Simulation summary

When an I41/amd Sn(101)/R-3m NaN3(01-12) Schottky contact is calculated with r²SCAN+rVV10 with HSE06 band edges (remark: this method failed a lab check: a barrier's change between two metals on one substrate), the electron Schottky barrier is 2.92 eV and the hole Schottky barrier is 2.31 eV.
When P4/nmm PrOCl(001) on F-43m InP(100) is calculated with r²SCAN+rVV10, the work of separation per unit area is 0.661 J m⁻², the minimum distance across the interface d_min is 2.80 Å and the interface dipole Δ is 0.261 eV.
When F-43m CdTe(110) on top of P-3m1 SnSe2(0001) is calculated with r²SCAN+rVV10, the work of separation per unit area is 0.189 J m⁻², the minimum distance across the interface d_min is 3.54 Å and the interface dipole Δ is -0.147 eV.
We ran r²SCAN+rVV10 on SbTe (P-3m1) and found that its atomic volume is 32.5 Å3/atom.
When an amorphous SiO2/HfO2 gate stack with 75% Te–25% Mo oxide dipole layer is calculated with r2SCAN (remark: a learned potential made the glass), the energy difference ΔE per cation relative to the parent oxide crystal is -0.279 eV.
When I4/m CsAgO(101) on top of Cm B4C(010) is calculated with r²SCAN+rVV10, the minimum distance across the interface d_min is 1.39 Å and the interface dipole Δ is -3.32 eV.
When the Amm2 BaTiO3(100)/F-43m InP(100) heterojunction, fit 2 is calculated with r²SCAN+rVV10 with HSE06 band edges, the VBM of BaTiO3 relative to InP is -2.07 eV and the CBM of BaTiO3 relative to InP is 0.0663 eV.
We ran r²SCAN+rVV10 on Fm-3m Pt(100) on top of Fm-3m ZrB12(100), fit 4 and found that its work of separation per unit area is 4.63 J m⁻², its minimum distance across the interface d_min is 2.07 Å and its work function of Pt minus that of ZrB12 is 1.80 eV.
We ran r²SCAN+rVV10 with HSE06 band edges on C2/c SrAl4O7(100) on P42/mnm TiO2(101) and found that its VBM of SrAl4O7 relative to TiO2 is -0.595 eV and its CBM of SrAl4O7 relative to TiO2 is 1.62 eV.
When Cmcm BaPdS2(110) on P-3m1 HfS2(0001) is calculated with r²SCAN+rVV10 with HSE06 band edges, the VBM of BaPdS2 relative to HfS2 is 0.901 eV and the CBM of BaPdS2 relative to HfS2 is 0.258 eV.
We ran r2SCAN on a TcW electrode on Al2O3 (remark: a learned potential made the glass; this method failed a lab check: effective work function on HfO₂) and found that its effective work function (EWF) is 4.11 eV.
We ran r2SCAN on V on GaAs(001) and found that its energy per unit interface area is 0.214 J m⁻².